First-principles data

* amorphous phase of InGaZnO4 (270 K/ps quench), Ga atom (bonded to 4 O at 1.83 to 1.87 Å), pristine structure from quench run 5: LAK on r2SCAN geometries (remark: such values missed their lab check; a learned potential made the glass) ⁷¹Ga quadrupole coupling C_Q (eQV_zz/h) -12.6 MHz
* amorphous Ga2O3, Ga atom (bonded to 4 O; 3.76 Å from the defect) at interstitial H (charge -1; as a hydroxyl; nearest metals Ga at 2.4 Å, Ga at 2.7 Å, Ga at 2.8 Å, Ga at 2.9 Å and Ga at 3.1 Å): HSE06 on r2SCAN geometries (remark: such values missed their lab check; a learned potential made the glass; metals trap two of the electrons, and in HSE06 such forms are almost never as stable as charge +1) ⁷¹Ga quadrupole coupling C_Q (eQV_zz/h) -15.2 MHz